compound, method, remark, result
the reaction SiF2I2* → SiFI2* + F* on Si-terminated Mo3Si(110), rev-vdW-DF2, -, F-Si bond length in the transition state (breaking bond) 2.65 Å; modulus of the imaginary harmonic frequency of the transition structure on a rigid slab 120 cm-1; transition-state net Bader charge of the adsorbate -0.91 e; change in forward activation energy on including zero-point energy -0.04 eV
reaction SiF* + H* → HF* + Si* on Si-terminated C49-TiSi2(021) (axes a < c < b), rev-vdW-DF2, -, F-Si bond length in the transition state (breaking bond) 1.99 Å; d(F–H) at the transition state for the incipient bond 1.15 Å; modulus of the imaginary harmonic frequency of the transition structure on a rigid slab 800 cm-1; transition-state net Bader charge of the adsorbate 0.04 e; change in forward activation energy on including zero-point energy -0.09 eV
SiClF* → SiCl* + F* on Ni/Si-terminated NiSi(111), rev-vdW-DF2, the surface itself rearranges, F-Si bond length in the transition state (breaking bond) 1.74 Å; modulus of the imaginary harmonic frequency of the transition structure on a rigid slab 52 cm-1; transition-state net Bader charge of the adsorbate -0.29 e; change in forward activation energy on including zero-point energy -0.02 eV
SiF* ⟶ F* + Si* dissociation on the Si-terminated (10-12) facet of TaSi2, rev-vdW-DF2, "the surface itself rearranges; the barrier may be too low, as DFT didn't follow the whole path; a much lower path may exist", F-Si bond length in the transition state (breaking bond) 2.33 Å; modulus of the imaginary harmonic frequency of the transition structure on a rigid slab 72 cm-1; transition-state net Bader charge of the adsorbate -0.67 e; change in forward activation energy on including zero-point energy -0.04 eV
the reaction SiCl2F* → SiCl2* + F* on Si-terminated tetragonal MoSi2(112), rev-vdW-DF2, the saddle has no imaginary mode on a rigid slab, F-Si bond length in the transition state (breaking bond) 1.80 Å; transition-state net Bader charge of the adsorbate -0.54 e; change in forward activation energy on including zero-point energy -0.03 eV
surface decomposition of SiCl2F* to SiCl2* + F* on the Si termination of NbSi2(10-12), rev-vdW-DF2, the saddle has no imaginary mode on a rigid slab, F-Si bond length in the transition state (breaking bond) 2.05 Å; transition-state net Bader charge of the adsorbate -0.79 e; change in forward activation energy on including zero-point energy -0.02 eV
surface step SiHF2(ads) → SiHF(ads) + F(ads) on CsCl-structured RuSi(110) with mixed Ru/Si termination, rev-vdW-DF2, -, F-Si bond length in the transition state (breaking bond) 2.75 Å; modulus of the imaginary harmonic frequency of the transition structure on a rigid slab 51 cm-1; transition-state net Bader charge of the adsorbate -0.43 e; change in forward activation energy on including zero-point energy -0.01 eV
SiF* ⟶ F* + Si* dissociation on the Si-terminated (111) facet of NiSi2, rev-vdW-DF2, -, F-Si bond length in the transition state (breaking bond) 1.84 Å; modulus of the imaginary harmonic frequency of the transition structure on a rigid slab 145 cm-1; transition-state net Bader charge of the adsorbate -0.25 e; change in forward activation energy on including zero-point energy -0.03 eV
the reaction SiF* + H* → HF* + Si* on Co/Si-terminated CoSi(100), rev-vdW-DF2, -, F-Si bond length in the transition state (breaking bond) 2.04 Å; d(F–H) at the transition state for the incipient bond 1.11 Å; modulus of the imaginary harmonic frequency of the transition structure on a rigid slab 493 cm-1; transition-state net Bader charge of the adsorbate 0.16 e; change in forward activation energy on including zero-point energy -0.08 eV
SiHF3(ads) → SiHF2(ads) + F(ads) on the Rh(111) surface, rev-vdW-DF2, it probably has a faster way to split; DFT didn't follow the whole path, F-Si bond length in the transition state (breaking bond) 1.69 Å; modulus of the imaginary harmonic frequency of the transition structure on a rigid slab 132 cm-1; transition-state net Bader charge of the adsorbate -0.26 e; change in forward activation energy on including zero-point energy -0.04 eV
the reaction SiF* → F* + Si* on Si-terminated CoSi2(111), rev-vdW-DF2, the saddle has no imaginary mode on a rigid slab, F-Si bond length in the transition state (breaking bond) 1.93 Å; transition-state net Bader charge of the adsorbate -0.31 e; change in forward activation energy on including zero-point energy -0.04 eV
SiH2F(ads) → SiH2(ads) + F(ads) on the Mo(321) surface, rev-vdW-DF2, -, F-Si bond length in the transition state (breaking bond) 2.25 Å; modulus of the imaginary harmonic frequency of the transition structure on a rigid slab 184 cm-1; transition-state net Bader charge of the adsorbate -0.89 e; change in forward activation energy on including zero-point energy -0.02 eV
SiFI2(a) → SiI2(a) + F(a) on the Si-terminated (112) face of the tetragonal polymorph of WSi2, rev-vdW-DF2, -, F-Si bond length in the transition state (breaking bond) 1.77 Å; modulus of the imaginary harmonic frequency of the transition structure on a rigid slab 46 cm-1; transition-state net Bader charge of the adsorbate -0.46 e; change in forward activation energy on including zero-point energy -0.02 eV
reaction SiClF3(a) → SiClF2(a) + F(a) on RhSi(011) in the MnP structure with Si termination (axes b < a < c), rev-vdW-DF2, -, F-Si bond length in the transition state (breaking bond) 1.70 Å; modulus of the imaginary harmonic frequency of the transition structure on a rigid slab 154 cm-1; transition-state net Bader charge of the adsorbate -0.32 e; change in forward activation energy on including zero-point energy -0.03 eV